According to rev-vdW-DF2, an ordered monolayer of the silanetriol C11H24O3Si (O-H* + R-Si(OH)3 → O-Si(OH)2R* + H2O, R = undec-10-enyl) on fully OH-capped 4H-SiC(0001) surface, one OH per topmost Si (molecules packed at 4.88 per nm², 2 to a cell) (remark: this kind of calculation missed its lab check; on the hexagonally stacked one of this polytype's two terraces; such tilts were far too large; the silanes aren't cross-linked) has a mean θ_tilt (tail axis to surface normal) of 25.5 degrees.